Simulation summary

formula  space group  functional  result
Sc3AlN4 (scandium aluminum nitride)  P2_1/m, #11  PBEsol  calculated E_g^dir 0.164 eV
ScGaAl2N4 (scandium gallium aluminum nitride)  P-42m, #111  PBEsol  lattice parameter along the a axis 4.511 angstrom; lattice parameter c 4.563 angstrom